DFT results

amorphous InGaZnO4 of low density (5.24 g/cm³), In atom (bonded to 5 O; 3.12 Å from the defect) at interstitial H (charge -1; as a hydroxyl; nearest metals Ga at 2.5 Å, In at 2.6 Å, Zn at 2.8 Å, In at 3.0 Å and In at 3.1 Å)
functional: DFT (r2SCAN)
remark: such values missed their lab check, which had only other elements; a learned potential made the glass; metals trap two of the electrons, and in HSE06 such forms are almost never as stable as charge +1
¹¹⁵In NQCC (C_Q): -110 MHz
quadrupolar asymmetry parameter η_Q: 0.78